Simulation summary

Q: What does PET-OMat-S (machine-learned potential) give for Ni$_{3}$CuAl$_{4}$ (space group Pmmm)?
A: The lowest ω$_{opt}$(Γ) (< 0 if imaginary) is 66.93 cm⁻¹.

Task: estimate the PET-OMat-S (machine-learned potential) result for Pt$_{5}$Ni$_{4}$Co (space group P4/mmm).
Answer: lowest ω$_{opt}$(Γ) (< 0 if imaginary) 44.53 cm⁻¹

Task: estimate the r2SCAN meta-GGA result for MgLi$_{2}$TiS$_{4}$ (space group I$\bar{4}$2m).
Answer: lowest ω$_{opt}$(Γ) (< 0 if imaginary) 117.5 cm⁻¹

Q: What does MACE-MPA-0 (machine-learned potential) give for Pb3Hg2Se5 (space group R-3m)?
A: The lowest ω$_{opt}$(Γ) (< 0 if imaginary) is -61.67 cm⁻¹.

Q: What does PET-OMat-S (machine-learned potential) give for Ga2ZnN (space group Cmcm)?
A: The lowest ω$_{opt}$(Γ) (< 0 if imaginary) is -251.6 cm⁻¹.

Q: What does DFT (PBEsol) give for CdZr3Se (space group Cmcm)?
A: The lowest ω$_{opt}$(Γ) (< 0 if imaginary) is 44.31 cm⁻¹.

Q: What does rVV10 give for C$_{7}$H$_{4}$F$_{2}$Se (space group P2$_{1}$/m)?
A: The lowest ω$_{opt}$(Γ) (< 0 if imaginary) is 22.77 cm⁻¹.

Task: estimate the SevenNet-l3i5 (machine-learned potential) result for Ti2Mo5 (space group I4/mmm).
Answer: lowest ω$_{opt}$(Γ) (< 0 if imaginary) 70.21 cm⁻¹

Q: What does PET-MAD-S 1.6 (machine-learned potential) give for TiWRu$_{3}$Al$_{3}$ (space group Pmm2)?
A: The lowest ω$_{opt}$(Γ) (< 0 if imaginary) is -77.62 cm⁻¹.

Task: estimate the DFT (PBEsol) result for UCoGa$_{5}$ (space group P4/mmm) (+3% uniaxial strain along [001], other dimensions held).
Answer: lowest ω$_{opt}$(Γ) (< 0 if imaginary) 103.8 cm⁻¹

Task: estimate the HISS result for BaSi4O9 (space group C2).
Answer: lowest ω$_{opt}$(Γ) (< 0 if imaginary) 39.86 cm⁻¹

Q: What does PET-MAD-S 1.6 (machine-learned potential) give for Ga$_{5}$N$_{3}$PAs (space group R3m)?
A: The lowest ω$_{opt}$(Γ) (< 0 if imaginary) is 52.21 cm⁻¹.

Q: What does DFT (PBEsol) give for Mg$_{2}$TiS$_{4}$ (space group P$\bar{3}$m1)?
A: The lowest ω$_{opt}$(Γ) (< 0 if imaginary) is 90.16 cm⁻¹, the direction-averaged optical dielectric constant is 6.007 and the long-wavelength refractive index n$_{∞}$ averaged over polarisation directions is 2.451.

Q: What does PET-MAD-S 1.6 (machine-learned potential) give for PtAgF$_{6}$ (space group R$\bar{3}$)?
A: The lowest ω$_{opt}$(Γ) (< 0 if imaginary) is 85.85 cm⁻¹.

Task: estimate the DFT (PBEsol) result for distorted-rutile niobium dioxide (space group I4$_{1}$/a) (-1% biaxial strain in the (001) plane).
Answer: lowest ω$_{opt}$(Γ) (< 0 if imaginary) 63.41 cm⁻¹

Task: estimate the r2SCAN meta-GGA result for MoFe7 (space group P-6m2) (remark: doubtful: it relaxed to a cell whose proportions differ from the given one's by over 8%).
Answer: lowest ω$_{opt}$(Γ) (< 0 if imaginary) -102.8 cm⁻¹

Q: What does DFT (PBEsol) give for CdBe$_{4}$S$_{2}$Se$_{3}$ (space group I$\bar{4}$m2)?
A: The lowest ω$_{opt}$(Γ) (< 0 if imaginary) is 47.66 cm⁻¹.

Q: What does rVV10 give for As$_{2}$SeTe$_{2}$ (space group R$\bar{3}$m)?
A: The lowest ω$_{opt}$(Γ) (< 0 if imaginary) is 38.44 cm⁻¹.

Q: What does DFT (PBEsol) give for Zr$_{7}$AlN$_{2}$ (space group Fm$\bar{3}$m)?
A: The lowest ω$_{opt}$(Γ) (< 0 if imaginary) is 53.56 cm⁻¹.

Q: What does MACE-MPA-0 (machine-learned potential) give for Ir$_{2}$PtNi (space group Pmm2)?
A: The lowest ω$_{opt}$(Γ) (< 0 if imaginary) is 88.49 cm⁻¹.

Task: estimate the r2SCAN+D3(BJ) result for C$_{14}$H$_{12}$F$_{12}$I$_{2}$N$_{2}$ (space group P$\bar{1}$) (at 6 GPa).
Answer: lowest ω$_{opt}$(Γ) (< 0 if imaginary) 44.12 cm⁻¹

Task: estimate the PET-OMat-S (machine-learned potential) result for UNiBi$_{2}$ (space group P4/nmm) (remark: not the ground state).
Answer: lowest ω$_{opt}$(Γ) (< 0 if imaginary) 31.44 cm⁻¹

Q: What does DFT (PBEsol) give for Ru$_{3}$CuAl$_{2}$ (space group P3m1)?
A: The lowest ω$_{opt}$(Γ) (< 0 if imaginary) is 59.22 cm⁻¹.

Task: estimate the MACE-MPA-0 (machine-learned potential) result for Ta$_{6}$W$_{5}$Mo (space group Immm).
Answer: lowest ω$_{opt}$(Γ) (< 0 if imaginary) 112.2 cm⁻¹

Task: estimate the SevenNet-l3i5 (machine-learned potential) result for Pt$_{3}$Cu$_{5}$ (space group P4mm).
Answer: lowest ω$_{opt}$(Γ) (< 0 if imaginary) 89.77 cm⁻¹

Q: What does DFT (PBEsol) give for ordered Sc$_{0.5}$Ga$_{0.25}$Al$_{0.25}$N (space group I$\bar{4}$) (-1.5% uniaxial strain along [110])?
A: The lowest ω$_{opt}$(Γ) (< 0 if imaginary) is 214.9 cm⁻¹, the direction-averaged optical dielectric constant is 6.237 and the long-wavelength refractive index n$_{∞}$ averaged over polarisation directions is 2.498.

Task: estimate the PET-OMat-S (machine-learned potential) result for CsAsH$_{4}$ (space group C2) (remark: doubtful: it relaxed to a cell whose proportions differ from the given one's by over 8%).
Answer: lowest ω$_{opt}$(Γ) (< 0 if imaginary) -171.1 cm⁻¹

Task: estimate the MACE-MPA-0 (machine-learned potential) result for UPt4Sn (space group F-43m).
Answer: lowest ω$_{opt}$(Γ) (< 0 if imaginary) -38.96 cm⁻¹

Task: estimate the DFT-LDA result for Sn$_{2}$TiS$_{6}$ (space group P$\bar{3}$1m).
Answer: lowest ω$_{opt}$(Γ) (< 0 if imaginary) -61.80 cm⁻¹

Task: estimate the HSE06 hybrid DFT result for AuCuGaAl (space group F-43m).
Answer: lowest ω$_{opt}$(Γ) (< 0 if imaginary) 68.78 cm⁻¹

Task: estimate the GAM result for LaScCu2O4 (space group #164).
Answer: lowest ω$_{opt}$(Γ) (< 0 if imaginary) -53.88 cm⁻¹

Task: estimate the PET-OMAD-S (machine-learned potential) result for Re$_{2}$GaC (space group C2/m).
Answer: lowest ω$_{opt}$(Γ) (< 0 if imaginary) 48.11 cm⁻¹